Simulation summary

Compound; System; Theory; Remark; ΔEa,app (covered − clean), with gas-phase reference states [eV]
dissociation of adsorbed N2H4 into 2 adsorbed NH2 on Ir(111) at an acac precoverage of 3.1 nm⁻²; 1.61 nm² cell, acac: acetylacetonate; rev-vdW-DF2; "this method missed its lab check on clean surfaces' barriers; the layer has a lower arrangement that the search missed; the search may have missed a lower arrangement of the layer; the clean surface's cell may differ in width"; 0.48
surface reaction SiH3CH3_ad → SiH2CH3_ad + H_ad on Si-terminated MoSi2(112) (tetragonal phase) in the presence of 6.5 coadsorbed Br per nm²; lateral cell area: 1.24 nm²; r2SCAN+rVV10//rev-vdW-DF2; "the same calculation in rev-vdW-DF2 missed its lab check on clean surfaces' barriers; the layer has a lower arrangement that the search missed; the surface itself rearranges; the layer rearranges into a higher form than its reference, and a lower one may exist; it binds differently on the clean surface"; 0.77
reaction CoCp(CO)2* → CoCp(CO)* + CO* on Si-terminated CoSi2(111) precovered with 8.1 Cl per nm²; lateral cell area: 1.49 nm²; rev-vdW-DF2; "this method missed its lab check on clean surfaces' barriers; the surface itself rearranges; it binds differently on the clean surface"; 1.54
cleavage of Si2Cl6* to 2 SiCl3* on Si-terminated NiSi2(111) at 5.2 CO nm⁻² precoverage; lateral cell area: 1.15 nm²; optB88-vdW//rev-vdW-DF2; "the same calculation in rev-vdW-DF2 missed its lab check on clean surfaces' barriers; only an estimate, as no saddle converged; the clean surface's value is doubtful; it binds differently on the clean surface"; -0.09
reaction Sc(Cp)* → Sc(cyclo[CCHCHCHCH])* + H* on Al/Sc-terminated Al3Sc(111) precovered with 6.9 Sc per nm²; lateral cell area: 1.16 nm²; RPBE//rev-vdW-DF2; -; -0.90
the reaction Ru(cymene)(tmm)* → Ru(cyclo[C(C(CH3)2)CHCHC(CH3)CHCH])(tmm)* + H* on Ru(0001) precovered with 1.9 tmm per nm²; 1.59 nm² cell, cymene: p-cymene, tmm: trimethylenemethane; r2SCAN+rVV10//rev-vdW-DF2; "the same calculation in rev-vdW-DF2 missed its lab check on clean surfaces' barriers; the barrier may be too high, as the path starts above the reactants' lowest state; it binds differently on the clean surface"; 1.63
reaction CH2C(CH2)NC* → CH2CCH2* + CN* on Ni-terminated δ-Ni2Si(100) (axes b < a < c) precovered with 8.6 SiCl per nm²; lateral cell area: 1.05 nm²; rev-vdW-DF2; "this method missed its lab check on clean surfaces' barriers; the layer has a lower arrangement that the search missed; the layer rearranges into a higher form than its reference, and a lower one may exist; it binds differently on the clean surface"; 3.50
H loss from adsorbed SiH2I2 to give SiHI2* and H* on the Co/Si termination of CoSi(100) after preadsorption of 4.3 PF3/nm²; lateral cell area: 1.17 nm²; optB88-vdW//rev-vdW-DF2; "the same calculation in rev-vdW-DF2 missed its lab check on clean surfaces' barriers; it binds differently on the clean surface; the clean surface's value is doubtful"; 1.25
splitting of surface-bound SiHCl3 into surface-bound SiHCl2 and one chlorine adatom on the Si termination of C54-TiSi2(111) precovered with N(CH3)2 at an areal density of 3.7 nm⁻²; lateral cell area: 1.36 nm²; RPBE//rev-vdW-DF2; "the barrier may be too high, as the path starts above the reactants' lowest state; the surface itself rearranges; only an estimate, as no saddle converged; it binds differently on the clean surface"; 1.46
surface reaction WF6_ad → WF5_ad + F_ad on Si-terminated WSi2(112) (tetragonal phase) in the presence of 7.2 coadsorbed H per nm²; lateral cell area: 1.24 nm²; rev-vdW-DF2; "this method missed its lab check on clean surfaces' barriers; the layer rearranges into a higher form than its reference, and a lower one may exist; only an estimate, as no saddle converged; the clean surface's value is doubtful; it binds differently on the clean surface"; 0.64
SiH(CH3)3* dissociation into SiH(CH3)2* and CH3* on Si-precovered Mo(110) (10.7 Si/nm²); lateral cell area: 1.12 nm²; rev-vdW-DF2; "this method missed its lab check on clean surfaces' barriers; the clean surface's value is doubtful; it binds differently on the clean surface"; 0.52
the reaction AlH(CH3)2* → AlH(CH3)* + CH3* on Al/Ir-terminated IrAl(110) precovered with 15.6 Ir per nm²; 1.02 nm² cell; RPBE//rev-vdW-DF2; "the clean surface was searched harder than the layer; the clean surface's value is doubtful; further bonds break past the saddle"; -0.33
reaction Rh(C2H4)2(acac)* + H* → Rh(C2H4)2* + Hacac* on Rh(111) precovered with 10.2 H per nm²; 1.57 nm² cell, Hacac: acetylacetone (enol), acac: acetylacetonate; rev-vdW-DF2; "this method missed its lab check on clean surfaces' barriers; only an estimate, as no saddle converged; the clean surface's cell may differ in width; the clean surface's value is doubtful"; 0.55
SiI3OCH3(a) → SiI2OCH3(a) + I(a) on Si-terminated NbSi2(10-12) predosed to a coverage of 11.7 O atoms/nm²; lateral cell area: 1.53 nm²; r2SCAN+rVV10//rev-vdW-DF2; "the same calculation in rev-vdW-DF2 missed its lab check on clean surfaces' barriers; the layer has a lower arrangement that the search missed; the surface itself rearranges; the layer rearranges into a higher form than its reference, and a lower one may exist; may include a further rebuilding of the surface; it binds differently on the clean surface"; 0.58
reaction SiH4* + Cl* → SiH3* + HCl* on Si-terminated MnP-type RhSi(011) (axes b < a < c) precovered with 8.8 Cl per nm²; lateral cell area: 1.58 nm²; r2SCAN+rVV10//rev-vdW-DF2; "the same calculation in rev-vdW-DF2 missed its lab check on clean surfaces' barriers; DFT didn't follow the whole path; it binds differently on the clean surface"; 0.52
reaction SiH2Cl2* → SiH2Cl* + Cl* on Si-terminated PtSi(011) (axes b < a < c) precovered with 6.3 Cl per nm²; lateral cell area: 1.58 nm²; r2SCAN+rVV10//rev-vdW-DF2; "the same calculation in rev-vdW-DF2 missed its lab check on clean surfaces' barriers; the barrier may be too high, as the path starts above the reactants' lowest state; the surface itself rearranges; the layer rearranges into a higher form than its reference, and a lower one may exist; it binds differently on the clean surface"; 2.06